First-principles data

* pre-fluorinated wurtzite ZnO(101̄0) (rearranged, F-bearing) that has lost 1.5 O/nm² and gained 2 F in place of each lost atom, 1.34 nm² surface cell: r2SCAN+rVV10 (remark: a rebuilt layer, which a real surface needn't reach) Bader charge averaged over added fluorine atoms that each bind 3 Zn and sit over 0.6 Å below one or more of those -0.79 e, mean bonded F–Zn interatomic distance for introduced fluorine (coordinated by 3 Zn, at least one exceeding its height by more than 0.6 Å) 2.073 angstrom
* HfO₂ (amorphous, initially bare) after HF adsorption to a surface coverage of 2.5 per square nanometer, 1.20 nm² surface cell: r2SCAN+rVV10 (remark: a rebuilt layer, which a real surface needn't reach; one patch of a glass that a learned potential made) mean net atomic charge (Bader) of added F with 2 Hf neighbors -0.78 e, average F–Hf bond length of added F bonded to 2 Hf 2.131 angstrom
* hydroxylated (101) surface of α-cristobalite SiO₂, initially with 4.9 single silanol groups nm⁻², after adsorbing 3.7 HCl nm⁻², 1.63 nm² surface cell: r2SCAN+rVV10 mean net atomic charge (Bader) of added Cl with 1 H neighbors -0.46 e, average Cl–H bond length of added Cl bonded to 1 H 1.371 angstrom
* reconstructed clean β-Ga₂O₃(010) surface after adsorption of 5.1 HBr molecules per nm², 1.37 nm² surface cell: r2SCAN+rVV10 (remark: a rebuilt layer, which a real surface needn't reach) mean net atomic charge (Bader) of added H with 1 O neighbors 0.62 e, average H–O bond length of added H bonded to 1 O 0.984 angstrom